Computed values

crystal & method & closest atomic contact across the interface [angstrom] & interfacial dipole shift [eV] \\
\hline
fcc Cu(100) on a tetragonal Ba4Sb2O(001) substrate & r2SCAN+rVV10 & 2.76 & 1.96 \\
cubic Fe(110) on a zircon-type YVO4(100) substrate & r2SCAN+rVV10 & 1.91 & 0.258 \\
P63/mmc Ti(0001) on R-3c Ga2O3(0001) & r2SCAN+rVV10 & 2.11 & 0.995 \\
Fm-3m Ag(111) on Pbcn CaNb2O6(010), fit 2 & r2SCAN+rVV10 & 2.29 & -0.166 \\